Within r2SCAN, cubic AlZnPtNi (space group F-43m) is found to have a mean Bader basin volume (Ni) of 13.4 Å³, a mean Bader basin volume (Pt) of 23.0 Å³, a mean Bader basin volume (Zn) of 10.4 Å³ and a mean Bader basin volume (Al) of 5.5 Å³.

Within r2SCAN, Nb2MoCo (space group P4/mmm) is found to have a mean Bader basin volume (Nb) of 14.9 Å³, a mean Bader basin volume (Mo) of 17.9 Å³ and a mean Bader basin volume (Co) of 15.2 Å³.